Relaxed structures from a DFT study of the reaction Zr-O + HBr → Zr-Br + H-O of one molecule with one Zr-O bond in amorphous ZrO2

They can include metastable forms, forms that only their symmetry keeps from distorting, and reference structures, such as a clean host or a free molecule. Many lattices were held, and may come from another functional. Learned potentials proposed many of the starting structures, and made any amorphous part.

A cell of the film with the gas or its products, at a minimum along the reaction's path (1 Br, 1 H, 72 O and 36 Zr atoms), relaxed in r2SCAN+rVV10:
110
Lattice="10.8604 0.1515 -0.11 0.1508 10.7587 0.045 -0.1126 0.0447 11.4632" pbc="T T T"
H 2.926 2.115 0.164
O 10.144 8.828 0.188
O 10.238 3.089 0.325
Zr 8.135 9.287 0.292
O 0.118 0.521 0.466
Zr 10.419 5.125 0.474
Zr 6.94 5.783 0.517
Zr 3.541 7.609 0.882
Br 2.7 4.973 1.086
O 6.701 10.54 1.104
O 6.086 3.836 1.163
O 7.727 7.599 1.268
Zr 4.7 10.675 1.377
O 1.769 8.974 1.599
Zr 0.813 1.899 1.755
O 8.615 4.944 1.775
O 10.646 6.772 1.844
O 9.031 10.297 1.895
O 2.748 0.948 2.02
Zr 10.606 8.955 2.34
O 0.326 3.998 2.471
O 4.42 8.905 2.463
O 6.18 6.11 2.643
O 5.35 1.142 2.9
O 10.128 1.755 2.941
O 3.112 6.987 2.907
Zr 7.414 0.456 2.955
O 7.6 2.512 3.028
Zr 8.47 6.577 3.107
Zr 6.06 3.956 3.234
Zr 1.307 5.853 3.245
Zr 9.374 3.602 3.423
O 4.162 3.609 3.634
O 9.187 8.369 3.622
Zr 2.518 8.974 3.668
O 0.781 10.218 3.733
Zr 3.565 1.713 3.77
O 6.665 9.496 3.818
O 0.939 7.702 4.021
Zr 5.393 7.693 4.074
O 1.601 2.292 4.184
O 7.791 4.812 4.191
O 10.148 5.654 4.241
O 3.616 10.502 4.579
O 8.801 10.878 4.722
O 7.332 7.152 4.767
Zr 10.583 0.916 4.878
O 1.824 5.252 5.149
O 3.579 8.048 5.248
O 9.677 2.825 5.278
O 5.124 6.035 5.295
Zr 8.028 9.044 5.356
O 6.208 3.506 5.509
O 3.693 1.912 5.897
Zr 2.058 3.302 5.981
Zr 6.989 5.406 6.018
O 9.738 7.983 6.146
O 5.925 8.828 6.149
Zr 10.73 6.205 6.153
Zr 4.598 10.401 6.361
Zr 3.412 6.399 6.508
O 5.994 0.933 6.641
O 0.774 1.754 6.613
O 10.91 10.338 6.689
O 9.018 5.004 6.837
O 3.628 4.322 6.871
Zr 5.172 2.879 7.053
O 1.525 6.943 7.168
O 0.747 4.298 7.325
Zr 9.912 3.18 7.364
O 7.528 6.915 7.39
O 8.055 9.644 7.39
O 3.06 10.389 7.659
O 8.74 1.586 7.861
O 6.178 4.675 7.869
Zr 9.982 8.995 7.923
O 4.627 7.128 8.023
Zr 1.091 0.417 8.189
Zr 6.417 8.284 8.313
Zr 7.188 0.564 8.502
O 10.056 6.919 8.522
O 5.403 10.065 8.527
O 2.89 2.043 8.551
O 5.616 1.893 8.937
Zr 8.272 5.599 8.971
O 0.921 8.771 9.025
O 0.363 2.259 9.102
O 2.849 5.533 9.071
O 9.076 3.773 9.19
Zr 1.216 6.707 9.28
O 10.319 10.726 9.441
Zr 3.874 0.367 9.536
Zr 4.933 5.592 9.467
Zr 2.147 3.592 9.656
O 6.682 6.908 9.795
O 7.597 9.522 9.787
O 1.976 0.114 10.068
O 4.227 3.78 10.152
Zr 9.69 1.868 10.272
O 6.716 4.545 10.309
O 0.584 5.005 10.301
O 7.662 1.518 10.469
Zr 5.946 2.756 10.894
O 8.792 5.994 10.921
O 1.936 7.612 10.969
Zr 0.891 9.55 11.037
O 4.439 1.369 11.274
O 4.087 9.465 11.29
O 1.935 2.551 11.434
O 4.865 6.485 11.42

A cell of the film after the reaction (1 Br, 1 H, 72 O and 36 Zr atoms), relaxed in r2SCAN+rVV10:
110
Lattice="10.8604 0.1515 -0.11 0.1508 10.7587 0.045 -0.1126 0.0447 11.4632" pbc="T T T"
O 10.147 8.838 0.194
Zr 8.13 9.288 0.296
O 10.166 3.092 0.367
O 0.142 0.538 0.481
Zr 10.404 5.117 0.466
Zr 6.946 5.785 0.521
Zr 3.541 7.588 0.858
Br 2.72 4.824 1.078
O 6.692 10.489 1.132
O 6.094 3.841 1.167
O 7.736 7.599 1.275
Zr 4.677 10.67 1.366
O 1.756 8.999 1.6
Zr 0.834 1.926 1.798
O 8.606 4.952 1.778
O 10.646 6.769 1.837
O 9.035 10.304 1.897
O 2.744 0.913 2.047
Zr 10.606 8.962 2.345
O 0.312 3.997 2.478
O 4.423 8.88 2.462
O 6.18 6.12 2.65
O 3.05 6.961 2.821
O 5.346 1.121 2.893
Zr 7.406 0.445 2.956
O 10.136 1.749 2.951
O 7.593 2.506 3.031
Zr 8.482 6.58 3.11
Zr 6.064 3.965 3.239
Zr 1.3 5.842 3.224
Zr 9.364 3.594 3.423
O 9.195 8.374 3.631
Zr 2.517 8.967 3.648
O 4.181 3.593 3.664
Zr 3.577 1.694 3.778
O 6.673 9.488 3.832
O 0.781 10.211 3.755
O 0.943 7.696 4.021
Zr 5.422 7.702 4.067
O 1.618 2.311 4.161
O 7.796 4.815 4.19
O 10.152 5.655 4.241
O 3.619 10.484 4.596
O 8.801 10.877 4.729
O 7.353 7.154 4.777
Zr 10.575 0.909 4.888
O 1.843 5.26 5.133
O 3.587 8.006 5.19
O 9.682 2.826 5.278
O 5.15 6.028 5.287
Zr 8.043 9.042 5.37
O 6.234 3.505 5.517
O 3.695 1.907 5.91
Zr 2.066 3.313 5.971
Zr 7.007 5.41 6.023
Zr 10.749 6.217 6.142
O 9.756 7.996 6.162
O 5.922 8.829 6.157
Zr 4.608 10.41 6.372
Zr 3.43 6.397 6.484
O 6.002 0.935 6.632
O 0.793 1.753 6.603
O 10.912 10.346 6.708
O 9.032 5.018 6.842
O 3.637 4.327 6.876
Zr 5.187 2.884 7.047
O 1.548 6.936 7.173
O 0.749 4.306 7.295
Zr 9.922 3.189 7.364
O 7.54 6.926 7.395
O 8.064 9.649 7.395
O 3.066 10.396 7.682
O 8.743 1.593 7.846
O 6.197 4.682 7.872
Zr 9.99 9.004 7.949
O 4.632 7.124 8.012
Zr 1.094 0.429 8.192
Zr 6.421 8.288 8.313
Zr 7.206 0.57 8.504
O 10.065 6.936 8.537
O 5.417 10.076 8.529
O 2.895 2.05 8.587
O 5.639 1.907 8.921
Zr 8.279 5.605 8.974
O 0.952 8.783 9.041
O 0.358 2.258 9.086
O 2.865 5.54 9.12
O 9.086 3.78 9.194
Zr 1.222 6.704 9.284
Zr 3.903 0.392 9.527
Zr 4.952 5.591 9.459
O 10.325 10.73 9.452
Zr 2.186 3.604 9.721
O 6.677 6.916 9.798
O 7.609 9.518 9.786
O 1.976 0.169 10.117
O 4.268 3.776 10.148
Zr 9.698 1.886 10.288
O 6.742 4.552 10.314
O 0.579 5.002 10.3
O 7.675 1.51 10.471
Zr 5.962 2.759 10.901
O 8.795 6.014 10.922
H 1.866 1.524 10.997
O 1.896 7.577 11.007
Zr 0.887 9.543 11.055
O 4.534 1.309 11.247
O 4.048 9.438 11.293
O 1.843 2.448 11.374
O 4.863 6.469 11.424

A cell of the film with the gas or its products, at a minimum along the reaction's path (1 Br, 1 H, 72 O and 36 Zr atoms), relaxed in r2SCAN+rVV10:
110
Lattice="10.8604 0.1515 -0.11 0.1508 10.7587 0.045 -0.1126 0.0447 11.4632" pbc="T T T"
O 1.802 2.757 0.033
O 4.865 6.368 -0.021
O 10.1 8.833 0.184
Zr 8.093 9.279 0.283
O 0.082 0.572 0.395
O 9.955 3.082 0.375
Zr 10.277 5.089 0.429
Zr 6.874 5.785 0.535
Zr 3.543 7.711 0.756
O 6.674 10.496 1.13
O 6.115 3.814 1.19
O 7.66 7.608 1.295
Br 3.142 4.37 1.419
Zr 4.669 10.717 1.377
Zr 0.867 1.924 1.638
O 1.713 9.1 1.551
O 8.542 4.963 1.783
O 10.594 6.769 1.812
O 9.025 10.319 1.877
O 2.739 0.934 2.052
H 4.015 5.219 2.195
Zr 10.582 8.963 2.32
O 0.333 4.049 2.356
O 4.397 8.878 2.442
O 2.876 6.943 2.566
O 6.11 6.099 2.67
Zr 7.401 0.435 2.94
O 5.353 1.162 2.877
O 10.231 1.788 2.958
O 7.665 2.481 3.041
Zr 8.474 6.589 3.1
Zr 1.24 5.834 3.205
Zr 6.16 3.897 3.286
Zr 9.421 3.595 3.393
O 9.183 8.388 3.618
Zr 2.487 8.978 3.589
Zr 3.563 1.704 3.81
O 6.665 9.497 3.826
O 0.772 10.2 3.771
O 4.328 3.547 3.875
O 0.923 7.699 3.985
Zr 5.437 7.729 4.071
O 1.68 2.423 4.205
O 7.826 4.831 4.186
O 10.17 5.647 4.221
O 3.618 10.473 4.58
O 8.794 10.884 4.711
O 7.362 7.17 4.772
Zr 10.561 0.915 4.874
O 3.55 7.915 5.039
O 1.86 5.265 5.12
O 9.669 2.84 5.263
O 5.176 6.043 5.307
Zr 8.036 9.058 5.371
O 6.371 3.498 5.577
O 3.713 1.875 5.949
Zr 2.08 3.312 6.023
Zr 7.027 5.435 6.027
Zr 10.747 6.225 6.147
O 5.863 8.835 6.135
O 9.734 7.993 6.151
Zr 3.414 6.384 6.427
Zr 4.591 10.464 6.384
O 6.028 0.946 6.627
O 0.768 1.758 6.596
O 10.866 10.348 6.705
O 9.022 5.042 6.833
O 3.668 4.34 6.886
Zr 5.225 2.896 7.039
O 1.54 6.935 7.163
Zr 9.896 3.204 7.347
O 0.726 4.32 7.3
O 7.519 6.965 7.412
O 8.032 9.662 7.384
O 3.027 10.386 7.645
O 8.712 1.635 7.888
O 6.208 4.713 7.885
Zr 9.952 8.996 7.947
O 4.561 7.123 7.998
Zr 1.066 0.422 8.18
Zr 6.338 8.29 8.31
Zr 7.175 0.565 8.503
O 10.05 6.917 8.528
O 5.377 10.109 8.518
O 2.853 2.034 8.563
O 5.626 1.937 8.906
Zr 8.206 5.622 8.975
O 0.914 8.772 9.022
O 0.326 2.264 9.081
O 2.808 5.503 9.146
O 9.082 3.833 9.196
Zr 1.198 6.702 9.278
Zr 4.881 5.562 9.437
O 10.266 10.714 9.424
Zr 3.84 0.432 9.531
Zr 2.102 3.547 9.764
O 6.559 6.925 9.802
O 7.557 9.494 9.78
O 1.949 0.13 10.076
O 4.227 3.755 10.156
Zr 9.637 1.901 10.258
O 6.696 4.561 10.323
O 0.589 5.075 10.423
O 7.624 1.482 10.464
Zr 5.942 2.761 10.899
O 8.694 6.073 10.915
O 1.875 7.594 10.996
Zr 0.826 9.576 11.014
O 4.496 1.337 11.258
O 4.081 9.489 11.265

A cell of the film after the reaction (1 Br, 1 H, 72 O and 36 Zr atoms), relaxed in r2SCAN+rVV10:
110
Lattice="10.8604 0.1515 -0.11 0.1508 10.7587 0.045 -0.1126 0.0447 11.4632" pbc="T T T"
O 1.89 2.622 0.004
O 4.95 6.399 -0.019
O 10.168 8.77 0.176
Zr 8.156 9.261 0.243
O 10.026 3.054 0.328
O 0.099 0.508 0.435
Zr 10.353 5.072 0.442
Zr 6.937 5.768 0.494
Zr 3.592 7.669 0.818
Br 2.497 5.128 1.05
O 6.132 3.805 1.113
O 6.658 10.409 1.093
O 7.742 7.599 1.247
Zr 4.651 10.718 1.357
Zr 0.864 1.916 1.597
O 1.765 8.953 1.621
O 8.578 4.888 1.773
O 10.518 6.711 1.894
O 9.031 10.24 1.871
O 2.7 0.91 2.108
Zr 10.612 8.853 2.305
O 0.266 3.975 2.39
O 4.289 8.931 2.486
O 6.288 6.053 2.623
O 5.359 1.204 2.834
Zr 7.364 0.368 2.897
O 10.323 1.732 3.034
O 7.711 2.414 2.964
H 3.94 5.696 2.974
O 3.683 6.646 2.971
Zr 8.484 6.535 3.076
Zr 6.225 3.889 3.157
Zr 1.193 5.695 3.335
Zr 9.43 3.515 3.411
O 4.287 3.762 3.434
Zr 3.574 1.911 3.742
O 9.24 8.322 3.659
Zr 2.489 9.177 3.666
O 1.132 7.621 3.822
O 6.624 9.442 3.789
O 0.705 10.128 3.87
Zr 5.372 7.674 4.039
O 1.782 2.755 4.173
O 7.868 4.77 4.198
O 10.224 5.594 4.298
O 3.579 10.665 4.571
O 7.333 7.119 4.737
O 8.696 10.841 4.692
Zr 10.42 0.825 4.952
O 1.893 5.345 5.227
O 3.532 8.144 5.175
O 9.577 2.757 5.303
O 5.12 6.092 5.341
Zr 8.017 8.984 5.354
O 6.198 3.524 5.463
O 3.724 2.037 5.841
Zr 6.994 5.406 5.981
Zr 2.077 3.341 6.092
O 5.862 8.813 6.136
O 9.726 8.013 6.223
Zr 10.693 6.249 6.255
Zr 4.582 10.415 6.297
Zr 3.382 6.47 6.448
O 0.781 1.715 6.537
O 5.94 0.949 6.627
O 8.981 5.014 6.845
O 10.724 10.356 6.784
Zr 5.175 2.941 7.041
O 3.653 4.418 6.965
O 1.518 6.93 7.242
Zr 9.885 3.182 7.344
O 0.676 4.315 7.326
O 7.95 9.712 7.279
O 7.515 6.957 7.363
O 3.059 10.427 7.598
O 6.211 4.703 7.847
O 8.716 1.578 7.867
O 4.552 7.138 8.034
Zr 1.02 0.375 8.144
Zr 9.762 8.993 8.128
Zr 6.338 8.267 8.272
Zr 7.152 0.562 8.448
O 2.876 2.11 8.481
O 9.995 6.91 8.546
O 5.431 10.087 8.631
O 5.63 1.959 8.882
Zr 8.201 5.585 8.951
O 0.829 8.77 9.01
O 0.322 2.218 9.051
O 9.019 3.753 9.167
O 2.803 5.534 9.249
Zr 1.183 6.713 9.313
Zr 3.844 0.51 9.44
Zr 4.875 5.568 9.451
O 10.3 10.727 9.474
O 7.9 9.352 9.625
Zr 2.093 3.553 9.796
O 6.603 6.915 9.773
O 1.988 0.109 10.02
Zr 9.62 1.875 10.23
O 4.227 3.755 10.177
O 6.692 4.548 10.273
O 0.474 5 10.268
O 7.609 1.391 10.447
Zr 5.935 2.75 10.866
O 8.731 5.989 10.907
O 1.957 7.691 10.936
Zr 0.883 9.572 11.006
O 4.498 1.308 11.224
O 4.092 9.416 11.334

A cell of the film with the gas or its products, at a minimum along the reaction's path (1 Br, 1 H, 72 O and 36 Zr atoms), relaxed in r2SCAN+rVV10:
110
Lattice="10.9329 -0.1221 0.1613 -0.1143 11.279 0.0718 0.1602 0.0705 10.8612" pbc="T T T"
Zr 5.674 0.967 0.193
Zr 4.121 4.748 0.167
O 1.658 11.11 0.243
O 5.128 10.119 0.284
Br 7.827 3.087 0.368
Zr 10.279 4.608 0.446
O 6.13 7.678 0.419
O 4.5 2.715 0.5
O 3.649 6.704 0.734
O 10.216 1.332 0.8
O 2.839 8.95 0.794
Zr 9.537 7.823 0.963
O 1.666 2.429 1.123
O 0.962 5.551 1.178
O 8.653 5.817 1.158
Zr 8.86 10.99 1.193
O 5.837 5.239 1.282
O 0.496 8.323 1.264
O 7.193 0.549 1.634
Zr 4.608 8.351 1.737
O 4.667 0.694 1.983
O 8.436 9.135 2.025
O 3.445 4.476 2.116
Zr 1.485 9.945 2.058
Zr 3.414 2.28 2.296
O 10.2 3.71 2.393
Zr 0.273 1.944 2.628
O 10.423 11.052 2.729
O 6.029 9.283 2.91
O 2.08 0.57 2.967
Zr 1.598 5.063 3.044
O 9.496 7.09 3.16
Zr 6.098 -0.011 3.32
Zr 5.263 5.089 3.331
O 4.546 7.042 3.293
O 3.149 9.322 3.267
O 6.996 3.908 3.383
Zr 8.667 5.06 3.415
O 1.589 7.081 3.419
O 1.821 3.087 3.654
O 7.103 6.452 3.767
O 4.529 3.016 3.883
Zr 7.704 8.407 3.883
O 0.729 9.485 4.009
O 8.12 10.732 4.226
O 10.847 5.244 4.46
O 4.524 0.109 4.557
O 3.03 5.339 4.586
O 6.781 1.298 4.699
Zr 3.131 7.532 4.72
O 10.786 1.388 4.847
Zr 10.806 7.387 4.779
Zr 10.107 10.605 4.802
Zr 2.606 10.882 4.797
O 8.698 3.99 5.191
O 9.323 8.724 5.19
Zr 6.744 3.148 5.45
O 5.456 4.812 5.421
Zr 3.33 3.507 5.523
O 6.557 9.254 5.472
O 2.588 1.404 5.979
O 3.295 9.284 6.041
O 1.39 7.569 6.05
O 0.838 10.73 6.199
O 1.261 3.582 6.32
Zr 10.359 4.494 6.292
O 4.487 7.097 6.276
Zr 7.35 11.221 6.257
O 9.593 6.425 6.454
O 4.894 2.575 6.611
Zr 0.504 1.501 6.75
O 9.364 11.215 6.774
O 7.607 1.839 6.96
Zr 5.335 8.818 6.96
O 5.409 11.093 7.159
O 7.081 4.347 7.302
O 3.514 4.674 7.355
Zr 5.41 5.585 7.391
Zr 1.561 9.124 7.392
O 9.936 2.871 7.544
Zr 4.026 1.058 7.581
O 0.296 5.531 7.858
O 7.537 9.762 7.971
O 6.349 7.307 8.068
O 10.498 8.713 8.159
O 2.575 10.763 8.155
Zr 1.786 4.294 8.374
H 6.475 1.259 8.454
O 2.122 2.221 8.486
Zr 8.106 3.15 8.457
Zr 9.741 6.772 8.481
O 10.828 0.583 8.833
Zr 9.373 10.3 8.8
O 4.801 9.159 8.912
O 6.611 1.861 9.209
O 2.146 8.416 9.218
O 8.718 5.139 9.279
O 5.656 5.119 9.518
O 4.326 0.753 9.607
Zr 6.622 9.134 9.814
O 0.387 3.591 9.868
O 2.642 5.366 9.855
O 8.425 7.755 9.948
Zr 3.362 10.179 9.979
Zr 1.05 1.574 10.236
O 10.823 6.615 10.344
O 7.806 10.825 10.257
Zr 7.19 5.981 10.627
O 10.029 9.789 10.773
Zr 1.968 7.224 10.88

A cell of the film after the reaction (1 Br, 1 H, 72 O and 36 Zr atoms), relaxed in r2SCAN+rVV10:
110
Lattice="10.9329 -0.1221 0.1613 -0.1143 11.279 0.0718 0.1602 0.0705 10.8612" pbc="T T T"
Zr 5.738 0.94 0.14
Zr 4.103 4.752 0.181
O 1.632 11.061 0.241
Br 7.873 3.008 0.31
O 5.16 10.084 0.3
Zr 10.304 4.587 0.435
O 6.138 7.652 0.411
O 4.516 2.727 0.481
O 3.648 6.699 0.737
O 10.258 1.312 0.79
O 2.842 8.929 0.811
Zr 9.513 7.795 0.958
O 1.703 2.405 1.115
O 8.647 5.77 1.133
O 0.981 5.536 1.173
O 0.473 8.336 1.23
Zr 8.88 10.995 1.172
O 5.848 5.221 1.255
O 7.239 0.551 1.647
Zr 4.62 8.335 1.742
O 4.729 0.698 1.919
O 8.434 9.134 2.01
O 3.454 4.463 2.119
Zr 1.492 9.918 2.076
Zr 3.456 2.257 2.274
O 10.229 3.689 2.382
Zr 0.304 1.917 2.621
O 10.413 11.041 2.731
O 6.036 9.267 2.923
O 2.102 0.543 2.954
Zr 1.601 5.038 3.048
O 9.506 7.07 3.136
Zr 6.142 -0.019 3.293
Zr 5.284 5.072 3.313
O 4.557 7.02 3.295
O 3.16 9.298 3.277
O 7.013 3.881 3.356
Zr 8.681 5.035 3.397
O 1.589 7.067 3.407
O 1.849 3.059 3.65
O 7.118 6.425 3.741
O 4.559 3.007 3.862
Zr 7.713 8.386 3.881
O 0.728 9.472 4.012
O 8.109 10.689 4.241
O 4.541 0.134 4.478
O 10.852 5.222 4.461
O 3.021 5.32 4.59
O 6.809 1.27 4.706
Zr 3.132 7.513 4.714
O 10.815 1.365 4.844
Zr 10.813 7.363 4.78
Zr 10.108 10.591 4.805
Zr 2.647 10.886 4.811
O 8.711 3.952 5.166
O 9.333 8.697 5.181
Zr 6.751 3.125 5.424
O 5.481 4.81 5.394
Zr 3.339 3.471 5.505
O 6.576 9.174 5.499
O 2.647 1.388 6.008
O 1.391 7.573 6.049
O 3.31 9.266 6.028
O 0.852 10.729 6.201
O 1.267 3.558 6.318
Zr 10.353 4.463 6.296
O 4.47 7.063 6.288
Zr 7.327 11.184 6.271
O 9.594 6.401 6.446
O 4.927 2.571 6.552
Zr 0.55 1.492 6.745
O 9.353 11.186 6.763
O 7.587 1.777 6.999
Zr 5.33 8.772 6.97
O 5.372 11.017 7.112
O 7.115 4.329 7.258
O 3.531 4.631 7.343
Zr 5.417 5.548 7.367
Zr 1.577 9.138 7.389
O 9.934 2.835 7.531
Zr 4.156 1.084 7.656
O 0.299 5.511 7.851
O 7.539 9.72 7.986
O 6.337 7.24 8.096
O 2.64 10.76 8.147
O 10.501 8.713 8.15
Zr 8.067 3.096 8.417
Zr 1.8 4.285 8.367
O 2.177 2.223 8.503
Zr 9.746 6.756 8.472
O 10.873 0.564 8.814
Zr 9.377 10.313 8.762
O 4.825 9.126 8.933
O 6.188 2.212 9.124
O 8.709 5.121 9.244
O 2.141 8.411 9.217
H 5.712 3.032 9.376
O 5.653 5.004 9.499
O 4.294 0.706 9.691
O 2.649 5.381 9.834
Zr 6.632 9.139 9.831
O 0.414 3.573 9.862
O 8.42 7.719 9.947
Zr 3.363 10.145 9.987
Zr 1.099 1.553 10.225
O 7.737 10.986 10.201
O 10.824 6.594 10.34
Zr 7.189 5.957 10.586
O 9.945 9.776 10.726
Zr 1.961 7.22 10.88

A cell of the film after the reaction (1 Br, 1 H, 72 O and 36 Zr atoms), relaxed in r2SCAN+rVV10:
110
Lattice="10.782 -0.2417 0.271 -0.2384 11.3992 0.0377 0.2715 0.0354 10.8581" pbc="T T T"
Zr 7.822 9.204 0.326
O 2.635 5.626 0.457
O 3.389 3.006 0.579
O 9.974 6.272 0.636
Zr 0.256 10.857 0.594
Zr 3.855 1.035 0.708
O 7.532 7.263 0.796
O 5.007 7.726 0.889
Zr 0.596 5.141 0.967
O 5.776 1.683 1.31
O 1.53 9.351 1.343
O 5.778 4.45 1.397
Zr 2.807 7.641 1.361
O 9.557 9.229 1.474
O 9.874 3.64 1.861
O 6.725 10.29 1.907
O 9.552 0.927 1.952
O 1.361 0.403 2.142
H 6.202 3.865 2.076
Zr 6.203 6.526 2.078
O 1.018 6.851 2.124
O 3.806 10.917 2.074
Zr 7.449 0.92 2.199
Zr 3.515 4.188 2.371
O 4.036 6.213 2.532
O 1.512 4.197 2.551
Zr 9.913 7.457 2.576
O 8.343 6.003 2.836
O 7.4 2.731 3.207
O 3.366 8.567 3.185
Zr 5.131 9.974 3.242
O 4.409 2.627 3.28
Zr 1.954 10.185 3.271
O 5.907 7.93 3.534
O 0.363 8.923 3.638
Zr 8.854 4.191 3.7
Zr 10.737 1.031 3.752
O 6.31 0.432 3.95
O 1.729 2.15 4.134
O 8.666 8.266 4.131
O 3.202 4.751 4.317
Br 6.089 5.125 4.354
O 10.174 2.761 4.467
O 9.186 -0.159 4.574
O 10.372 5.422 4.606
Zr 3.622 6.768 4.568
O 3.39 10.851 4.647
Zr 5.72 2.481 4.725
Zr 1.248 4.244 4.754
O 0.747 11.206 4.771
Zr 7.098 7.987 5.293
O 5.827 9.697 5.269
Zr 9.989 9.461 5.411
O 8.343 4.196 5.684
Zr 7.498 -0.146 5.801
Zr 2.376 1.228 5.761
O 1.997 6.191 5.766
O 3.174 8.421 5.827
O 7.367 1.852 5.889
O 4.435 1.473 6.034
O 2.246 3.253 6.284
O 4.847 6.6 6.32
O 10.191 7.658 6.437
O 8.038 9.408 6.385
Zr 4.141 10.084 6.442
Zr 9.538 5.699 6.561
O 7.573 6.592 6.615
O 5.578 3.65 6.733
O 10.612 3.926 6.908
O 0.946 1.385 7.217
Zr 8.567 2.833 7.272
Zr 2.962 6.894 7.428
O 10.46 10.009 7.356
O 2.781 11.09 7.526
O 5.787 11.288 7.481
O 8.662 0.482 7.58
Zr 6.135 5.423 7.66
Zr 4.963 2.101 7.948
Zr 1.112 3.347 8.021
O 8.104 4.644 8.149
O 4.303 8.887 8.137
O 2.163 5.159 8.299
O 1.695 8.175 8.299
Zr 10.508 8.228 8.395
O 10.152 6.159 8.547
O 7.06 2.222 8.619
Zr 10.459 0.13 8.655
O 3.151 2.664 8.683
O 4.389 6.193 8.832
O 9.922 2.355 8.896
Zr 7.217 0.143 9.14
Zr 2.585 9.88 9.178
O 5.387 3.942 9.315
O 6.787 6.547 9.348
O 0.522 10.085 9.482
Zr 3.425 4.458 9.741
Zr 5.309 7.956 9.734
O 8.97 8.153 9.652
O 5.326 1.065 9.855
Zr 8.732 6.023 9.994
O 6.386 9.683 9.954
O 8.731 10.752 9.982
O 0.407 1.138 10.237
O 0.93 3.882 10.199
O 3.363 8.403 10.364
Zr 6.672 2.999 10.631
O 2.574 11.34 10.558
O 8.384 4.058 10.746
O 8.09 1.462 10.922
Zr 9.954 2.45 11.072

A cell of the film after the reaction (1 Br, 1 H, 72 O and 36 Zr atoms), relaxed in r2SCAN+rVV10:
110
Lattice="10.782 -0.2417 0.271 -0.2384 11.3992 0.0377 0.2715 0.0354 10.8581" pbc="T T T"
Zr 7.767 9.12 0.321
O 3.271 2.997 0.484
O 2.58 5.624 0.452
Zr 0.204 10.881 0.618
O 9.926 6.223 0.685
Zr 3.826 1.041 0.81
O 7.459 7.194 0.85
Zr 0.569 5.138 1.046
O 4.928 7.619 0.964
O 5.793 1.545 1.24
O 5.538 4.547 1.213
Zr 2.752 7.615 1.397
O 1.48 9.352 1.387
O 9.503 9.205 1.469
O 9.588 0.803 1.907
O 6.707 10.152 1.932
O 9.918 3.576 1.95
Zr 7.48 0.786 2.123
Zr 6.186 6.274 2.132
O 0.946 6.87 2.143
O 3.771 10.86 2.109
O 1.335 0.408 2.178
Zr 3.605 4.096 2.19
Zr 9.836 7.466 2.599
O 1.638 4.333 2.7
O 3.902 6.122 2.672
O 4.263 2.336 2.946
O 8.26 5.996 2.882
O 7.507 2.492 3.173
O 3.327 8.594 3.207
Zr 5.114 9.913 3.206
Zr 1.882 10.196 3.301
Zr 8.664 4.169 3.721
O 5.777 7.703 3.657
O 0.278 8.937 3.653
Zr 10.651 1.01 3.761
O 6.392 4.602 3.842
O 6.221 0.375 3.869
O 1.625 2.135 4.145
O 8.574 8.238 4.169
Zr 5.702 2.439 4.44
O 9.081 -0.176 4.541
O 10.06 2.736 4.53
O 10.284 5.372 4.607
Zr 3.735 6.992 4.557
Zr 1.035 4.147 4.724
H 6.334 5.035 4.712
O 3.252 10.88 4.734
O 0.631 11.212 4.798
Br 3.871 4.313 4.906
O 5.747 9.702 5.244
Zr 6.993 7.975 5.366
Zr 9.892 9.447 5.433
O 2.109 6.167 5.565
O 8.205 4.255 5.696
Zr 7.418 -0.126 5.784
Zr 2.294 1.198 5.805
O 7.216 1.866 5.835
O 3.146 8.463 5.866
O 4.362 1.592 5.987
O 5.067 6.719 6.195
O 1.977 3.218 6.289
O 10.206 7.653 6.445
O 7.948 9.428 6.413
Zr 4.11 10.151 6.494
Zr 9.495 5.707 6.572
O 7.604 6.604 6.641
O 5.731 3.721 6.817
O 10.469 3.914 6.928
O 0.908 1.341 7.316
Zr 8.409 2.856 7.277
O 5.955 -0.084 7.437
Zr 2.908 6.913 7.377
O 10.353 10.005 7.383
O 8.558 0.522 7.569
O 2.734 11.124 7.563
Zr 6.155 5.472 7.696
Zr 4.951 2.165 7.926
Zr 0.989 3.342 8.054
O 8.08 4.672 8.22
O 2.089 5.196 8.223
O 4.247 8.92 8.173
O 1.674 8.167 8.284
Zr 10.482 8.225 8.413
O 3.104 2.742 8.591
O 10.131 6.164 8.56
Zr 10.339 0.133 8.674
O 7.004 2.234 8.689
O 4.337 6.224 8.737
O 9.824 2.369 8.909
Zr 7.104 0.16 9.181
Zr 2.544 9.908 9.224
O 5.329 3.961 9.337
O 6.745 6.584 9.388
O 0.477 10.078 9.503
Zr 3.369 4.494 9.681
O 8.946 8.123 9.678
O 5.208 1.052 9.837
Zr 5.231 7.936 9.81
Zr 8.697 6.005 10.017
O 6.299 9.66 10.004
O 8.618 10.746 10.003
O 0.356 1.147 10.219
O 0.871 3.923 10.212
O 3.285 8.389 10.402
O 2.524 11.341 10.624
Zr 6.606 3.08 10.739
O 8.353 4.09 10.841
O 8.094 1.507 10.943
Zr 9.926 2.461 11.092
